crystal  space group  system  method  result
Ga3Ni12Hf  P4/mmm, No. 123  -  DFT (PBE)  formation energy -0.35 eV/atom
PdAuSn8  C222  -1% biaxial strain in the (001) plane  PET-OMAD-S (machine-learned potential)  energy relative to the unstrained cell 1.457 meV/atom; mean in-plane stress, positive in tension -0.968 GPa